Formula  System  Method  Remark  Highest filled level relative to the polar Pca21 phase's (aligned at the anions) [eV]  Lowest empty level relative to the polar Pca21 phase's (aligned at the anions) [eV]
tetragonal (P42/nmc) ZrO2 with Ge on 6.25% of the cation sites and Ti on 6.25% of the cation sites  stress-free, one quasi-random Zr28Ge2Ti2O64 cell  HSE06 on r2SCAN+rVV10 geometries  not checked against measurements; the polar phase is strongly distorted  0.04  -0.15
t-phase HfO2 (space group P42/nmc) with 12.5 cation% Al and 6.25 cation% Mo  σ = 0, single SQS configuration, Hf26Al4Mo2O64  HSE06 on r2SCAN+rVV10 geometries  not checked against measurements; the tetragonal cell is distorted, and is tetragonal only on average  -0.14  0.28
(Y,Mo)-codoped HfO2 in the non-polar Pbcn phase, with Y on 12.5% and Mo on 6.25% of cation sites  σ = 0, single SQS configuration, Hf26Y4Mo2O64  HSE06 on r2SCAN+rVV10 geometries  not checked against measurements  -0.25  0.24
lanthanum and molybdenum co-doped ZrO2, antipolar orthorhombic phase (Pbca), at 6.25% and 3.12% of cation sites, respectively  σ = 0, single SQS configuration, Zr29La2MoO64  HSE06 on r2SCAN+rVV10 geometries  not checked against measurements  -0.06  -0.07
monoclinic (P21/c) HfO2 with La on 12.5% of the cation sites, Si on 6.25% of the cation sites and compensating vacancies on 3.12% of the O sites  stress-free, one quasi-random Hf26La4Si2O62 cell  HSE06 on r2SCAN+rVV10 geometries  not checked against measurements; a more distorted form of the stress-free monoclinic phase is lower  -0.01  -0.33
tetragonal Hf0.5Zr0.5O2 in P42/nmc with Al at 3.12% and Gd at 3.12% of the cation sites and O vacancies at 1.56% of the O sites for charge neutrality  σ = 0, single SQS configuration, Hf15Zr15AlGdO63  HSE06 on r2SCAN+rVV10 geometries  not checked against measurements; 4f levels left out  -0.09  0.37
t-phase Hf0.5Zr0.5O2 (space group P42/nmc) with 6.25 cation% Mg and 6.25 cation% W  σ = 0, single SQS configuration, Hf14Zr14Mg2W2O64  HSE06 on r2SCAN+rVV10 geometries  not checked against measurements; the tetragonal cell is distorted, and is tetragonal only on average  -0.15  0.24
silicon and cerium co-doped HfO2, antipolar orthorhombic phase (Pbca), at 3.12% and 3.12% of cation sites, respectively  σ = 0, single SQS configuration, Hf30SiCeO64  HSE06 on r2SCAN+rVV10 geometries  not checked against measurements  0.08  0.09